Computed values

OFR2 run on Sc2VPO8 [P2/c], 2 + 2 superlattice finished: directionally averaged hole effective mass (harmonic mean) = 3.249 m0
DFT-HSE06 run on Ba2H2O2BrCl [P3m1], 2 + 2 superlattice finished: directionally averaged hole effective mass (harmonic mean) = 2.181 m0